Calculations on gaseous PtCl(CO) (name: carbonylchloroplatinum) with ωB97M-V//ωB97X-D3(BJ) yield a proportion of Pt 5d character in the extra electron's orbital in the optimised anion structure of 50 %, a proportion of Pt 6s character in the extra electron's orbital in the optimised anion structure of 43 % and a r_rms (added-electron orbital, anion at its optimized geometry) of 1.5 Å.